Computed values

PET-OMAD-S (machine-learned potential) predicts that AgCu2AsTe4 (I-42m) (-1.6% biaxial strain parallel to (001)) has a strain energy of 2.204 meV/atom and an average in-plane stress (tensile positive) of -0.797 GPa.
optB88-vdW predicts that Ag2SnGeTe4 (Fmm2) has a volume of 34 Å3/atom.
r²SCAN gives Cd5S2SeTe2 (I-4m2) an electron band mass of 0.11 m₀.
r²SCAN predicts that NaZnAsO4 (I-4) (+2% uniaxial deformation along [100], cell otherwise fixed) (remark: without LO-TO splitting) has a highest phonon wavenumber at q = 0 (without LO–TO splitting) of 836 cm^-1.
SOGGA11 gives B2 RhGa (remark: without LO-TO splitting) a highest phonon wavenumber at q = 0 (without LO–TO splitting) of 160 cm^-1.
PET-OMat-S (machine-learned potential) gives SrPH (R3m) a bulk modulus B0 of 35 GPa.
GGA-PBEsol gives LaYO3 (P2/m) an average ε∞ of 4.706 and a directionally averaged long-wavelength refractive index of 2.169.
DD-r2SCANH gives Mg2CdHgTe4 (P3m1) a calculated bandgap of 1.4 eV.
r2SCAN-L gives Ca2OTe (P4/nmm) a calculated minimum direct energy gap of 2.148 eV.
PET-MAD-S 1.6 (machine-learned potential) gives Hf2CSe (R-3m) a bulk modulus B0 of 150 GPa.
HSE predicts that ScSnTe (P4/nmm) (at 4 GPa) has a mean density of states in a window of roughly ±0.2 eV centred on EF of 0.367 states/eV per atom.
rSCAN predicts that IrRhCdPb (F-43m) has a calculated bandgap of 0.0 eV.